Simulation summary

When the N-N pair (N_O–N_O) in cubic In2O3 (defect charge +1, C2 point symmetry) is calculated with PBEsol at r2SCAN's lattice, the N-N bond distance at the defect site is 1.397 Å. When the Ga-N pair (Ga_Al–N_i) in AlN (defect charge +1, Cs point symmetry) is calculated with RPBE at r2SCAN's lattice, the N-N bond distance at the defect site is 1.278 Å.